First-principles data

At the PBEsol (partly with r2SCAN force constants) + T-matrix and Boltzmann transport level, a calcium atom occupying a gallium lattice site in beta-Ga2O3 (Ga_oct site, q = -1, 1×10²⁰ defects cm⁻³, T = 300 K, RTA without phonon-electron scattering) (remark: the same calculation in r2SCAN missed its lab check on dopants that give free carriers; the defect's scattering is probably a little low) shows a 50% accumulation frequency of the lattice thermal conductivity of 2.1 THz and a phonon mean-free-path threshold below which 50% of heat conduction occurs of 71 nm.
At the optB88-vdW//rev-vdW-DF2 level, *C2H5 → *C2H4 + *H on Mo3Si(110) (Si-terminated) (remark: the same calculation in rev-vdW-DF2 missed its lab check) shows an activation barrier relative to the adsorbed reactant of 1.23 eV.
At the RPBE level, a single Cl adatom on the Pt(111) surface (remark: the same calculation in r2SCAN+rVV10 missed its lab check on barriers) shows an Ed (hopping, easiest direction) of 0.162 eV.
At the RPBE//rev-vdW-DF2 level, adsorbed SiF on Rh(211) (remark: the same calculation in rev-vdW-DF2 missed its lab check) shows a formation energy E_f with respect to gaseous HF, SiH4 and H2 of -3.28 eV.